crystal; functional; remark; result
TiAl (110)/Nb₂B₃ (010); r2SCAN+rVV10; -; "interfacial work of separation 3.71 J/m²; minimum interfacial distance 2.50 Å; contact potential difference Φ(TiAl) − Φ(Nb₂B₃) 0.00 eV"
Pd₂Ge (101̄0)/PtSi (011); r2SCAN+rVV10; -; "interfacial work of separation 2.58 J/m²; minimum interfacial distance 2.30 Å; contact potential difference Φ(Pd₂Ge) − Φ(PtSi) -0.31 eV"
P63/mmc MoS2(0001) on C2/c Bi2Se3O10(110); r2SCAN+rVV10; -; "interfacial work of separation 0.20 J/m²; minimum interfacial distance 2.96 Å; interfacial dipole shift -0.04 eV"
CoGa₃ (111)/CsS (010); r2SCAN+rVV10; this method failed a lab check: work of separation; interfacial work of separation 0.66 J/m²
MnS (100)/BaSe₃ (001); r2SCAN+rVV10; -; "interfacial work of separation 0.33 J/m²; minimum interfacial distance 2.83 Å; interfacial dipole shift 0.10 eV"
ScNi₂ (111)/Sc₂C (0001); r2SCAN+rVV10; -; "interfacial work of separation 3.65 J/m²; minimum interfacial distance 2.47 Å; contact potential difference Φ(ScNi₂) − Φ(Sc₂C) 0.50 eV"
P212121 BaGeO3(001) on Fm-3m MgO(100); r2SCAN+rVV10; -; "interfacial work of separation 0.66 J/m²; minimum interfacial distance 2.22 Å; interfacial dipole shift -1.74 eV"
t-ZrO₂ (101)/Bi₂Te₂S (0001); r2SCAN+rVV10; -; "interfacial work of separation 0.35 J/m²; minimum interfacial distance 3.02 Å; interfacial dipole shift 0.22 eV"
Nb₄O₅ (100)/LaMg₃ (110); r2SCAN+rVV10; -; "interfacial work of separation 2.54 J/m²; minimum interfacial distance 1.95 Å; contact potential difference Φ(Nb₄O₅) − Φ(LaMg₃) 0.41 eV"
PdSi (111)/MoSi₂ (001); r2SCAN+rVV10; -; "interfacial work of separation 2.65 J/m²; minimum interfacial distance 2.23 Å; contact potential difference Φ(PdSi) − Φ(MoSi₂) 0.11 eV"
Fm-3m Al(110) on Immm Ti3B4(001); r2SCAN+rVV10; -; "interfacial work of separation 2.94 J/m²; minimum interfacial distance 2.30 Å; contact potential difference Φ(Al) − Φ(Ti₃B₄) 0.31 eV"
I-42d AgAlS2(101) on Pnma SrSnO3(010); r2SCAN+rVV10; -; "interfacial work of separation 1.44 J/m²; minimum interfacial distance 1.75 Å; interfacial dipole shift 1.06 eV"
SrAs (101̄0)/B₆P (101̄1); r2SCAN+rVV10; -; "interfacial work of separation 2.20 J/m²; minimum interfacial distance 2.17 Å; interfacial dipole shift -2.57 eV"
Ni (001)/Ta-terminated tungsten carbide-type TaN (101̄2) interface; r2SCAN+rVV10; -; "interfacial work of separation 4.70 J/m²; work of adhesion (capped at twice the metal surface energy) 4.70 J/m²; contact angle θ 52 degrees; interfacial separation 1.08 Å"
Ni (111)/B-terminated HfB₂ (0001) interface; r2SCAN+rVV10; this method failed its lab check; "interfacial work of separation 5.09 J/m²; work of adhesion (capped at twice the metal surface energy) 4.94 J/m²; contact angle θ 0 degrees"
Ta₃Al₂C (100)/Ti₂Se (100); r2SCAN+rVV10; -; "interfacial work of separation 3.69 J/m²; minimum interfacial distance 2.05 Å; contact potential difference Φ(Ta₃Al₂C) − Φ(Ti₂Se) 0.22 eV"
KLuS₂ (101̄4)/Ga₂AsP (100) [zincblende (110)]; r2SCAN+rVV10; -; "interfacial work of separation 0.69 J/m²; minimum interfacial distance 2.40 Å; interfacial dipole shift -1.34 eV"
SrH₂ (001)/tetragonal PbTiO₃ (100); r2SCAN+rVV10; -; "interfacial work of separation 1.42 J/m²; minimum interfacial distance 1.81 Å; interfacial dipole shift -0.02 eV"
Ta₂O₅ (110)/AgGaSe₂ (101); r2SCAN+rVV10; -; "interfacial work of separation 0.73 J/m²; minimum interfacial distance 1.87 Å; interfacial dipole shift -1.09 eV"
Pb₃O₄ (100)/GaAs (110); r2SCAN+rVV10; -; "interfacial work of separation 1.10 J/m²; minimum interfacial distance 1.74 Å; interfacial dipole shift 0.64 eV"
Fm-3m CaF2(110) on I4mm BaSrTi2O6(100) [perovskite (110)]; r2SCAN+rVV10; -; "interfacial work of separation 1.16 J/m²; minimum interfacial distance 2.09 Å; interfacial dipole shift -1.87 eV"
ThIr₅ (0001)/NiSb (0001); r2SCAN+rVV10; -; "interfacial work of separation 3.96 J/m²; minimum interfacial distance 2.30 Å; contact potential difference Φ(ThIr₅) − Φ(NiSb) 0.97 eV"
P63/mmc Tl(10-10) on P-6m2 TaN(10-10); r2SCAN+rVV10; -; "interfacial work of separation 1.00 J/m²; minimum interfacial distance 2.50 Å; contact potential difference Φ(Tl) − Φ(TaN) -1.81 eV"
Ba₂OTe (001)/In₂Si₂O₇ (110); r2SCAN+rVV10; -; "interfacial work of separation 0.60 J/m²; minimum interfacial distance 2.75 Å; interfacial dipole shift -1.45 eV"